{"compound": "TiNb2V2N5 (titanium niobium vanadium nitride)", "space_group": "#156", "method": "r2SCAN", "average volume per atom [Å³ per atom]": 10}
{"compound": "La3CuO6", "space_group": "P2/m", "method": "r2SCAN", "directionally averaged hole effective mass (harmonic mean) [m₀]": 2.559}